[MACE-MPA-0 (machine-learned potential)] Al6CuIr3 (#156), -1% isotropic strain within the (0001) plane: energy difference ΔE with respect to the unstrained lattice = 3.070 meV atom⁻¹, mean in-plane stress σ_∥ (positive = tensile) = -3.164 GPa
[DFT-PBEsol] CoRh2Ta (#40): mass per unit volume = 13.77 g/cm³, average nearest-neighbor distance = 2.598 Å, lattice parameter along the a axis = 4.314 Å, b lattice parameter = 9.303 Å, c-axis lattice parameter = 5.356 Å, average distance from the Ta site to its 12 nearest neighbors = 2.680 Å
[hybrid DFT (HSE06)] Mo2Ta3W6 (#12): formation enthalpy = -0.09 eV atom⁻¹
[PET-OMat-S (machine-learned potential)] FeRhIr4 (Amm2): bulk modulus B_0 = 210 GPa
[M11] C4H11NO2Te (#31), pressure: 6 GPa: calculated bandgap energy = 8.79 eV
[rev-vdW-DF2] zirconium disulfide (ZrS2) (#194): atomic volume = 22.2 Å³/atom
[r2SCAN+SOC] MAX-phase GaNTi2, under uniaxial strain of -0.8% in the [1-100] direction: calculated bandgap energy = 0.00 eV
[RPA@r2SCAN] SrZrO3 (R-3c): formation enthalpy = -3.58 eV atom⁻¹ [lab value: SrZrO3 (Pnma): formation enthalpy = -422.6 kcal/mol (298 K)]
[DFT-PBEsol] ordered Ba0.5Sr0.5PdRh2In4 (#10) (remark: without LO-TO splitting): top zone-centre optical mode = 202 cm⁻¹
[MACE-MPA-0 (machine-learned potential)] As4CaCdMn8 (#10) (remark: doubtful: it relaxed to a cell whose proportions differ from the given one's by over 8%): formation enthalpy = -0.19 eV atom⁻¹
[PET-OMat-S (machine-learned potential)] Al3Co2Ti3 (#123): Hill-averaged shear modulus G_H = 65.27 GPa, Young's modulus (Voigt–Reuss–Hill average) = 166.9 GPa, Hill-averaged Poisson ratio = 0.279, longitudinal wave speed c_L in a polycrystal = 6.554 km s⁻¹, polycrystalline shear wave velocity = 3.630 km s⁻¹, Debye characteristic temperature from elastic data = 495.5 K
[TM] delafossite CuN2Nb: atomic volume = 12.3 Å³/atom